First-principles data

Q: What does ωB97M-V/SMD//B3LYP-D4 with 12 explicit outer waters give for the aqueous acid–base equilibrium [Si(C2HO4)(OH)3(H2O)] ⇌ [Si(C2O4)(OH)3]⁻ + H⁺ + H2O (ligand, in any protonation state: oxalate) (remark: this method missed its lab check; the method's mean absolute error on like measurements is 1.6 log units)?
A: The pKa value at 25 °C is -2.5 and the standard reaction free energy ΔG° at 25 °C is -14.4 kJ mol⁻¹.

Task: estimate the rev-vdW-DF2//r²SCAN+rVV10 result for the reaction InCl3(g) → InCl2* + Cl* (dissociative adsorption; the two halves go to neighbouring atoms of two dimers in one row) at whichever two nearby dimer atoms give the lowest path (bare Si and bare Si) on bare Si(001)-2×1 surface (2.36 nm² cell) (remark: not checked against measurements; a state with two lone dangling bonds may have a lower, spin-polarized form; its electronic state is in doubt; other bonds change too; the path was followed in a higher electronic state).
Answer: E_rxn (product vs. separated reactants) -3.14 eV

Q: What does PBE0-D3(BJ) give for the gas-phase reaction Sb(nPr)Cl2 → SbCl2 + nPr?
A: The bond dissociation enthalpy, ΔH_298 is 230.6 kJ mol⁻¹ and the molar reaction entropy Δ_rS_m at 298 K and 1 bar is 186 J/(mol K).

Q: What does r²SCAN+rVV10 give for the reaction SnH4(g) → SnH3* + H* (dissociative adsorption; SnH3 goes to the Ge atom and H to the Si atom) at the two atoms of one dimer (bare Si and bare Ge) on clean Si(001)-2×1 (2.36 nm² cell) (remark: this method missed its lab check on barriers; a barrierless path may exist)?
A: The E_a from the adsorbed state is 0.05 eV, the transition state energy with respect to the isolated reactants is -0.69 eV and the E_a,rev is 1.63 eV.

Q: What does HSE06 + transition-state theory with a kT/h prefactor give for an O vacancy near the interface of a Hf0.5Zr0.5O2 and SiO2 bilayer on Si(001), Hf0.5Zr0.5O2 outermost (0.9 Å into the amorphous SiO2 from interface 2, the first interface of SiO2 with Hf0.5Zr0.5O2, total charge +1, reaction: H in the O vacancy → the vacancy + H on a nearby anion) (remark: one path at one site in one model; not checked against measurements)?
A: The log10 of the ZPE-corrected forward rate constant in s⁻¹ at 125 °C is -24.1, the log10 of the ZPE-corrected forward rate constant in s⁻¹ at 400 °C is -8.7, the log10(k_reverse [s⁻¹]) at 125 °C, incl. ZPE is 3.9 and the log10(k_reverse [s⁻¹]) at 400 °C, incl. ZPE is 7.8.

Task: estimate the a collision-limit estimate on ωB97M(2)//PBE0-D3(BJ) result for the gas-phase reaction RhCp(CO)(SMe2) → RhCp(SMe2) + CO (remark: not checked against measurements; a ground state's spin is unsure).
Answer: log10 of an upper bound on the high-pressure rate constant in s⁻¹ at 200 °C -8.3, log10 of an upper bound on the high-pressure rate constant in s⁻¹ at 300 °C -3.5 and log10 of an upper bound on the high-pressure rate constant in s⁻¹ at 400 °C -0.1

Task: estimate the ωB97M-V//ωB97X-D3(BJ) result for the gas-phase dissociation YCl3(NHMe2)⁺ (in loosely held pieces) → YCl2(NHMe2)⁺ + Cl (remark: not checked against measurements).
Answer: dissociation energy (T = 0 K) 1.84 eV

Task: estimate the r²SCAN result for one H atom captured by the Al monovacancy in RhAl (space group Pm-3m) (H next to 2 Rh and 1 Al).
Answer: H LVM energy (lowest of 3 modes, fixed host) 56 meV, energy quantum of the second-highest of the three localised hydrogen vibrations with the host held fixed 133 meV and energy of the highest of the three local vibrational modes of H in a frozen host lattice 145 meV

Task: estimate the DD-r²SCAN result for a Zr self-interstitial in monoclinic ZrO2 (in its lowest form at each charge) (remark: a doubtful state; not checked against measurements).
Answer: lowest principal value of the elastic dipole tensor for q = +4, E_F = E_VBM (positive = expansive) 13.3 eV, intermediate principal double-force moment of the defect (elastic dipole, positive = expansive), charge +4, Fermi level at the top of the valence band 28.3 eV and P_1 in the +4 charge state for E_F = E_v (elastic dipole principal values ordered P_1 ≥ P_2 ≥ P_3, positive for dilatation of the crystal) 33.3 eV

Task: estimate the r²SCAN+rVV10 result for a surface Rh atom (bonded to 9 Rh, and to 2 C of the adsorbate; 0.2 Å above the adsorbate-free surface's top heavy atom) beside intact adsorbed C2H4 on bare Rh(111) (coverage 1.01 per nm²).
Answer: shortest Rh-Rh bond distance 2.71 Å, Rh-Rh bond length (max) 2.82 Å, shortest Rh–C bond length to the adsorbate 2.14 Å and maximum Rh–C bond distance to the adsorbate 2.15 Å

Task: estimate the CCSD(T)//ωB97X-D3(BJ) result for the gas-phase EI fragmentation ZrClI + e⁻ → [ZrCl]⁺ + I + 2e⁻ (remark: not checked against measurements).
Answer: thermochemical threshold E_th(0 K) 10.44 eV

Q: What does ωB97X-D3(BJ) give for gaseous Hf(MeCp)2 (name: bis(methylcyclopentadienyl)hafnium) (remark: a ground state's spin is unsure)?
A: The charge on the Hf atom from Hirshfeld population analysis (HPA) is 0.24 e, the Hirshfeld charge on each methylcyclopentadienyl ligand is -0.12 e, the Hirshfeld spin population ρ_spin(Hf) is 1.50 and the Hirshfeld spin population on each methylcyclopentadienyl ligand is 0.25.

Q: What does optB88-vdW//rev-vdW-DF2 give for atomic Cl adsorbed on Si-terminated tetragonal MoSi2(112) (remark: the same calculation in rev-vdW-DF2 missed its lab check on binding energies)?
A: The G_ads (harmonic), 10 Pa, 200 °C is -2.79 eV, the G_ads (harmonic), 10 Pa, 300 °C is -2.59 eV and the G_ads (harmonic), 10 Pa, 400 °C is -2.39 eV.

Task: estimate the transition-state theory on rev-vdW-DF2//r²SCAN+rVV10 result for the etch step (*N)Si(OH)3 + HCOOH(g) → *NH + Si(OCHO)(OH)3(g) (HCOOH breaking the last Si-N back bond; once the site has reacted with 2 H2O) on β-Si3N4(0001) surface with 6.0 NH2 and 6.0 NH groups per nm² (1.50 nm² cell) (remark: r2SCAN+rVV10 missed its lab check on barriers).
Answer: lg(r/s⁻¹) per free surface site at 250 °C, starting from the gas at a pressure of 1 Torr -7.9, lg(r/s⁻¹) per free surface site at 600 °C, starting from the gas at a pressure of 1 Torr -4.6, log10 k (k in s⁻¹) at 25 °C, starting from the adsorbed state -15.6, log10 k (k in s⁻¹) at 250 °C, starting from the adsorbed state -3.8 and log10 k (k in s⁻¹) at 600 °C, starting from the adsorbed state 2.6

Task: estimate the ωB97M-V//ωB97X-D3(BJ) result for the gas-phase dissociative electron attachment e⁻ + Ir(EtCp)(C2H4)2 → Ir(C2H4)2⁻ + EtCp (remark: not checked against measurements).
Answer: thermochemical threshold E_th(0 K) 3.11 eV

Q: What does r²SCAN-D4//PBE0-D3(BJ) give for the gas-phase reaction InH2(tBu) → InH3 + Me2C=CH2 (remark: not checked against measurements)?
A: The single-step barrier height in enthalpy at 298 K is 131.5 kJ mol⁻¹.